Simulation summary

Ca₂Zn [Pnma] / r2SCAN+rVV10 / net spin moment 0.00 μB per atom
lead bromide iodide (PbIBr) [Aem2] / rev-vdW-DF2 / net spin moment 0.00 μB per atom
BaMgSiH [P4/nmm] / r2SCAN+rVV10 / net spin moment 0.00 μB per atom
NbP₅O₁₅ [C2] / r2SCAN / net spin moment 0.00 μB per atom
CsCu₃O₂ [P-3m1] / r2SCAN+rVV10 / net spin moment 0.00 μB per atom
Sn3IrPO4 [R3] / r2SCAN+rVV10 / net spin moment 0.00 μB per atom
K2NiF4-type barium orthostannate / r2SCAN+rVV10 / net spin moment 0.00 μB per atom
Ca₄SnS₅ [I4/mmm] / HSE06 / net spin moment 0.00 μB per atom
LaRu₂As₂ [I4/mmm] / r2SCAN+rVV10 / net spin moment 0.00 μB per atom
CuCdAsSe4 [I-4] / r2SCAN+rVV10 / net spin moment 0.00 μB per atom
ScTiReC₃ [P-6m2] / r2SCAN / net spin moment 0.00 μB per atom
KNb(BO₃)₂ [R-3] / r2SCAN+rVV10 / net spin moment 0.00 μB per atom